DFT results

formula, space group, system, functional, remark, result
4H-silicon carbide, P63mc, "complex formed by a P-on-C substitution and a P-on-Si substitution, on a hexagonal C lattice site and a quasi-cubic Si lattice site, total spin moment 1 μB in the +1 charge state and 0 μB in the 0 charge state", r2SCAN + one-dimensional multiphonon theory with HSE06 coupling, "one charge is never the lowest (negative U); near or past the s-wave limit, so it only shows fast capture; such values missed their lab check badly, and real capture can be far faster", "direct multiphonon electron capture cross-section at 300 K, charge state +1 2.5e-13 cm²"
wurtzite gallium(III) nitride, P63mc, "complex formed by an As-on-N substitution and a vacancy on the N sublattice, net magnetization 1 μB (q = 0), 0 μB (q = -1)", r2SCAN + one-dimensional multiphonon theory with HSE06 coupling, "such values missed their lab check badly, and real capture can be far faster", "direct multiphonon electron capture cross-section at 300 K, charge state 0 1.9e-17 cm²"
bixbyite In2O3, Ia-3, "Na on In's site, on the In site with 6 O neighbours at a mean 2.19 Å, net spin 1 μB at charge +1 and 0 μB at charge 0", HSE06 + one-dimensional multiphonon theory, "the same atoms are lower as another defect; the carrier changes its orbital on the way; other routes probably dominate; such values missed their lab check badly, and real capture can be far faster", "direct multiphonon electron capture cross-section at 300 K, charge state +1 4.9e-17 cm²; direct multiphonon electron capture cross-section at 150 K, charge state +1 9.9e-18 cm²; direct multiphonon electron capture cross-section at 450 K, charge state +1 1.4e-16 cm²; Cn (300 K, direct multiphonon capture, defect charge q = +1 before capture) 1.2e-09 cm³/s; apparent activation energy for thermally activated electron capture, from σn(T) near 300 K, capture at charge +1 0.07 eV"
beta-silicon nitride, P63/m, "complex formed by a Ge-on-Si substitution and a Hf-on-Si substitution, net magnetization 0 μB (q = 0), 1 μB (q = -1)", DD-r2SCAN + one-dimensional multiphonon theory with HSE06 coupling, "one charge is never the lowest (negative U); the pair isn't bound at some charges; such values missed their lab check badly, and real capture can be far faster", "direct multiphonon electron capture cross-section at 300 K, charge state 0 7.8e-16 cm²"